Simulation summary

* a-Al2O3, reaction Al-O + HBr → Al-Br + H-O of one molecule with one Al-O bond, at one 1.88 Å bond picked for a low transition state, with the attacked Al bonded to 5 O, and the leaving O to 3 Al at angles of 94° and 131° to the bond, before the molecule comes: r2SCAN+rVV10 (remark: a learned potential made the glass) Bader charge of the attacked Al 2.51 e, Bader charge of the leaving O -1.67 e
* the gas-phase addition WOCl4 + HI → W(OH)Cl4I: r2SCAN-D4//ωB97X-D3(BJ) (remark: not checked against measurements) reaction enthalpy at 298 K 29.2 kJ/mol